Simulation summary

Task: estimate the PET-OMAD-S (machine-learned potential) result for lutetium monoselenide (F-43m).
Answer: E_form -1.2 eV atom⁻¹

Task: estimate the LDA result for HfWO5 (Pm) (remark: doubtful: it includes the strain energy of another functional's geometry).
Answer: E_form -3.0 eV atom⁻¹

Q: What does MACE-MPA-0 (machine-learned potential) give for Ge2InSbS5 (R3m) (remark: doubtful: it includes the strain energy of another functional's geometry)?
A: The E_form is -0.3 eV atom⁻¹.

Q: What does r2SCAN+rVV10 give for Pt2SSe3 (P-1) (remark: doubtful: it includes the strain energy of another functional's geometry)?
A: The E_form is -0.4 eV atom⁻¹.

Q: What does PBEsol give for PbSrHf2O6 (Pmm2)?
A: The E_form is -3.0 eV atom⁻¹.

Task: estimate the r2SCAN result for YNMO (P-6m2) (remark: doubtful: it includes the strain energy of another functional's geometry).
Answer: E_form -2.7 eV atom⁻¹

Q: What does rev-vdW-DF2 give for ordered Sc0.5In0.5N (Amm2)?
A: The E_form is -1.0 eV atom⁻¹.

Task: estimate the PET-MAD-S 1.6 (machine-learned potential) result for CrB-type CuZr.
Answer: E_form -0.1 eV atom⁻¹

Q: What does revPBE give for Sc2YN3 (C2/m) (remark: doubtful: it includes the strain energy of another functional's geometry)?
A: The E_form is -1.6 eV atom⁻¹.

Q: What does PBE give for Sn2Ge5Si5 (Pm) (remark: doubtful: it includes the strain energy of another functional's geometry)?
A: The E_form is 0.1 eV atom⁻¹.

Task: estimate the PBE result for ordered Sc0.5Al0.5YN2 (P-42m).
Answer: E_form -1.3 eV atom⁻¹

Task: estimate the SevenNet-l3i5 (machine-learned potential) result for MgZrRuSn (F-43m).
Answer: E_form -0.2 eV atom⁻¹

Task: estimate the LDA result for BaSc2B2O7 (R32).
Answer: E_form -3.4 eV atom⁻¹

Q: What does LDA give for GePb3C4 (Pmm2) (remark: doubtful: it includes the strain energy of another functional's geometry)?
A: The E_form is 1.0 eV atom⁻¹.

Q: What does LDA give for AgInCuSn (Pm)?
A: The E_form is 0.0 eV atom⁻¹.

Task: estimate the MACE-MPA-0 (machine-learned potential) result for Gd2CuS4 (I4/mmm).
Answer: E_form -1.4 eV atom⁻¹